orthorhombic Ce₃Bi₂S (space group Immm) by r²SCAN => E_f -1.5 eV atom⁻¹
monoclinic Nd₄Mg₇Ge₆ (space group C2/m) by r²SCAN => E_f -0.7 eV atom⁻¹
monoclinic Mn₅Si (space group C2/m) by r²SCAN => E_f -0.1 eV atom⁻¹
trigonal La₇ScTi₈Sb₈O₄₈ (space group P312) by r2SCANh => E_f -2.8 eV atom⁻¹